Computed values

As1 B1 In1 P1 [Pmm2, #25] by PBEsol → bulk modulus 90 GPa